Computed values

compound; space group; system; theory; result
CdBeTe2; I-42d; start: r²SCAN; G0W0 from r2SCAN; "least direct gap by G0W0 from r2SCAN 3.05 eV; excess of the least direct gap over the band gap by G0W0 from r2SCAN 0.00 eV"
TiTaFe₄Al₂; P4/mmm; interstitial hydrogen atom (Hᵢ); r²SCAN; "binding energy of one added H atom 0.15 eV; volume that one added H atom takes up 2.3 Å³; change of the cell's net moment with one H atom added -1.1 μB; net moment lost on adding one H atom 1.10 μB"
KGaTi₂O₆; Cmcm; -; r2SCAN+rVV10; "shear modulus 32 GPa; Young's modulus 86 GPa"
NaSr₂Nb₃Ru₈Sn₅; P4/mmm; -; r2SCAN+rVV10; formation energy -0.39 eV per atom